Q: What does TM give for VCr2Mn3 (No. 123) (remark: doubtful: it includes the strain energy of another functional's geometry)?
A: The formation energy is -0.05 eV/atom.

Q: What does BLYP give for Mg3SeTe2 (No. 9) (remark: doubtful)?
A: The hole mass (harmonic mean over directions) is 0.579 m_e.

Q: What does HISS give for a (11-20)-oriented surface of ordered Cd0.25Zn0.75Se0.5Te0.5 (No. 160) (4.2 Å film) (remark: doubtful: it includes the strain energy of another functional's geometry)?
A: The surface energy is 0.25 J/m2.

Task: estimate the DFT (r2SCAN) result for O substituting for C in Hf3NbCN2 (I4mm) (1 in 5).
Answer: density of states within about 0.4 eV of the Fermi level 0.406 states/eV per atom

Task: estimate the MACE-MPA-0 (machine-learned potential) result for ScCuS2 (No. 156).
Answer: bulk modulus 85 GPa

Task: estimate the MS1 result for a (110)-oriented surface of Ti3Rh2Pd (No. 123) (4.1 Å film).
Answer: theoretical band gap 0.00 eV

Q: What does SevenNet-0 (machine-learned potential) give for the neutral silicon vacancy (VSi) (next to 2 Ge and 2 Si) in GeSi2 (No. 10) (48-atom cell, Ge-rich)?
A: The formation energy is 1.78 eV.

Task: estimate the DFT (r2SCAN) result for Ni3AgAl4 (No. 123).
Answer: density of states within about 0.2 eV of the Fermi level 0.317 states/eV per atom

Task: estimate the OFR2 result for S substituting for N (site 4 of 6) in ScGa2Al3N6 (P3m1) (1 in 18).
Answer: net spin moment of the cell 0.956 μB and largest spin moment on one atom 0.109 μB

Q: What does DFT-PBEsol give for V substituting for Cr in C11b Cr2Al (I4/mmm) (1 in 18)?
A: The density of states within about 0.4 eV of the Fermi level is 0.779 states/eV per atom.

Task: estimate the vdW-DF3-opt1 result for LiZnPO4 (I-4).
Answer: hole mass (harmonic mean over directions) 2.859 m_e

Task: estimate the r²SCAN+SOC result for gold substituting for aluminum (AuAl) (next to 6 Al and 6 Co) in Co2Al5 (No. 194) (1 in 20) (remark: doubtful: the average over energy may be far from the value at the Fermi level itself, and can even change the other way).
Answer: density of states within about 0.4 eV of the Fermi level 0.336 states/eV per atom

Q: What does DFT-PBEsol give for the (100) surface of Sr2MgSb2 (Cmc21) (9.5 Å film)?
A: The electron affinity is 3.08 eV.

Q: What does optB86b-vdW give for the (0001) surface of La2O3 (R-3c) (10.3 Å film) (remark: doubtful: it includes the strain energy of another functional's geometry)?
A: The surface energy is 1.20 J/m2.

Q: What does DFT (r2SCAN) give for a (10-10)-oriented surface of MgLaNi2As2 (No. 164) (10.7 Å film)?
A: The theoretical band gap is 0.00 eV.

Q: What does hybrid DFT (HSE06) give for a (100)-oriented surface of BiMnSe3 (No. 11) (12.0 Å film)?
A: The density of states within about 0.2 eV of the Fermi level is 0.200 states/eV per atom, the spin polarisation near the Fermi level is 100 % and the largest spin moment on one atom is 4.117 μB.